Calculated properties

Within MACE-MPA-0 (machine-learned potential), BaCa2Sb2 in Cmc2_1 is found to have an average volume per atom of 36.5 Å³/atom. Hg6SSe4Te in P3m1 was studied in PET-OMat-S (machine-learned potential), where its E_f equals -0.16 eV per atom. Within PET-OMat-S (machine-learned potential), RbLi2CaSe4 in I4mm is found to have a modulus of rigidity (Hill average) of 15.52 GPa, a polycrystalline Young's modulus (Hill) of 40.21 GPa, an elastic stiffness c11 of 69.21 GPa, an elastic stiffness c12 of 29.37 GPa, an elastic stiffness c13 of 15.43 GPa and an elastic stiffness c33 of 46.59 GPa. Within MACE-MPA-0+D3(BJ) (machine-learned potential), GeSi3O8 in P321 ((0001) plane strained biaxially by +2%, remaining dimensions unchanged) is found to have an energy relative to the unstrained structure of 2.994 meV per atom and a mean in-plane stress (negative in compression) of 1.395 GPa.